Task: estimate the r2SCAN+rVV10 result for the reaction O-H* + SiH3Cl → O-SiH3* + HCl on a-HfO₂ with an OH site density of 6.7 sites/nm² (1.19 nm² cell) (remark: this method missed its lab check on barriers; a lower path may exist; one patch of a glass that a learned potential made; other bonds change too).
Answer: Ea from the adsorbed state 0.93 eV and transition-state level, with the zero of energy at the separated reactants 0.25 eV

Task: estimate the optB88-vdW//r2SCAN+rVV10 result for the reaction MoO2Cl2 → MoO2Cl* + Cl* at a full inhibitor layer of butanethiol (bound by BuSH → C4H9S* + ½ H2; 6.1 per nm²), less one molecule per cell, on bare W(110) (1.48 nm² cell) (remark: not checked against measurements; the inhibitors move aside, over an unknown barrier; the reference layer relaxed to a lower form; the top may be a constrained point on the way into the layer).
Answer: transition-state level, with the zero of energy at the separated reactants -0.97 eV

Q: What does transition-state theory on rev-vdW-DF2//r2SCAN+rVV10 give for the reaction O-H* + Y(MeCp)3 → O-Y(MeCp)2* + MeCpH (Y(MeCp)3 = tris(methylcyclopentadienyl)yttrium) on a-SiO₂ with an OH site density of 4.1 sites/nm² (1.45 nm² cell, gas at 10 Pa) (remark: not checked against measurements; one patch of a glass that a learned potential made; the slab has a lower form)?
A: The Arrhenius activation energy for desorption of the gaseous product at 250 °C is 0.71 eV and the log10(k_des/s⁻¹) of the gaseous product at 250 °C is 10.8.

Q: What does optB88-vdW//r2SCAN+rVV10 give for the reaction RuO4 → RuO4* (between the inhibitors) at a full inhibitor layer of 1-hexyne (bound by BuCCH → C6H9* + ½ H2; 5.6 per nm²) on bare TiN(100) (1.78 nm² cell) (remark: not checked against measurements; the inhibitors move aside, over an unknown barrier; the top may be a constrained point on the way into the layer)?
A: The transition-state level, with the zero of energy at the separated reactants is -0.57 eV.